Calculated properties

the cubic Mg6Bi2PN (110) surface (space group Fm-3m) (terminated by 2 Mg over Mg2Bi2PN, from the bulk band edges) was studied in hybrid DFT (HSE06), where its ionization potential equals 4.0 eV.